HISS predicts that interstitial O near the interface of Si2N2O on Si(001) (2.6 Å into the amorphous Si2N2O from interface 2, bonded to 3 Si at charge 0, bonded to 3 Si at charge -2) (remark: one site in one model; one charge is only metastable; the same calculation in HSE06 missed its lab check) has a (0/-2) charge transition level above the Si VBM of 2.13 eV. HISS predicts that interstitial O near the Si(001)/HfO2 interface (0.7 Å into the Si from interface 1, the upper (001) face of Si against HfO2, bonded to 2 Si at charge 0, bonded to 1 Hf + 2 Si at charge -2) (remark: one site in one model; a metastable level in HSE06; not converged with the cell's size; the same calculation in HSE06 missed its lab check) has a (-1/-2) charge transition level above the Si VBM of 0.68 eV.